The (100) facet of SrNbO₃ (space group #62) (O-terminated, with SrNbO beneath) was studied in r²SCAN, where its work function equals 2.80 eV. The (101̄1) facet of SrCu₂Ga (space group #166) (Ga-terminated, with Cu beneath) was studied in r²SCAN, where its work function equals 4.20 eV. The (110) facet of Ta₄Fe₄Si₇ (space group #139) (terminated by 2 Si, with Ta beneath) was studied in r²SCAN, where its work function equals 4.96 eV. The (001) surface of Sr3Ca3Au4 (space group Amm2) (ending in Sr over Sr2Au2) was studied in r²SCAN, where its work function equals 2.63 eV. The (011) surface of Sc5AsS4 (space group Immm) (ending in Sc over As) was studied in r²SCAN, where its work function equals 3.15 eV. The (001) facet of La₆SiSe₂S₃ (space group #12) (terminated by half a plane of S, with La and Se beneath) was studied in r2SCAN+rVV10, where its work function equals 3.26 eV. Within r²SCAN, the (110) facet of MgH₄C₄O₆ (space group #15) (H-terminated, with O beneath) is found to have a work function of 4.88 eV. The (001) surface of LaPd2SbP (space group P4/nmm) (ending in half a plane of La over Pd) was studied in r²SCAN, where its work function equals 1.92 eV. Within r2SCAN+rVV10, the (001) facet of Ba₂O (space group #129) (Ba-terminated, with O beneath) is found to have a work function of 2.13 eV. The (011) facet of La₃Cu₂Sn₂ (space group #71) (terminated by half a plane of La, with Sn beneath) was studied in r²SCAN, where its work function equals 3.30 eV. The (111) facet of DyCu₄Au (space group #216) (terminated by 3 Cu, with Au beneath) was studied in r²SCAN, where its work function equals 4.25 eV. The (100) facet of cubic Laves phase ZrMo₂ (terminated by 2 Mo, with Zr beneath) was studied in r²SCAN, where its work function equals 3.67 eV. The (110) facet of Heusler Fe₂VSn (Fe₂VSn-terminated, with Fe₂VSn beneath) was studied in r²SCAN, where its work function equals 4.53 eV. The (011) facet of CuMnCrO₄ (space group #74) (terminated by half a plane of Mn, with Cu beneath) was studied in r²SCAN, where its work function equals 3.81 eV. The (101̄1) facet of Sc₂GeS (space group #166) (terminated by half a plane of S, with Sc beneath) was studied in r²SCAN, where its work function equals 4.36 eV. As measured, CoSi (P213) has a work function of 4.87 eV (polycrystal). The (111) facet of B20 cobalt monosilicide (terminated by half a plane of Si, with 3 Co beneath) was studied in r²SCAN, where its work function equals 4.95 eV. Within r²SCAN, the (001) facet of Ti₂GeSi₃ (space group #20) (TiGeSi-terminated, with TiSi₂ beneath) is found to have a work function of 3.70 eV. Within r²SCAN, the (101̄) facet of Mn₃O(PO₄)₃ (space group #11) (terminated by half a plane of O, with P beneath) (remark: The work function lies outside the usual range, so it may be wrong) is found to have a work function of 9.07 eV. Within r²SCAN, the (001) surface of MnFeCo2 (space group P4/mmm) (ending in Co over Fe) is found to have a work function of 4.01 eV. The (111) facet of half-Heusler ScRhTe (terminated by half a plane of Te, with Sc beneath) was studied in r²SCAN, where its work function equals 4.54 eV. The (001) surface of SrCu9Sn4 (space group I4/mcm) (ending in half a plane of Sr over 2 Cu) was studied in r²SCAN, where its work function equals 3.41 eV. Within r²SCAN, the (0001) surface of PrNi4B (space group P6/mmm) (ending in 3 Ni over PrB2) is found to have a work function of 4.87 eV. The (100) surface of In3Sn (space group P4/mmm) (ending in 2 In over InSn) was studied in r²SCAN, where its work function equals 4.05 eV. Within r²SCAN, the (001) facet of BaCa₁₄Mg (space group #38) (terminated by 4 Ca, with 4 Ca and 4 Ca beneath) is found to have a work function of 2.87 eV.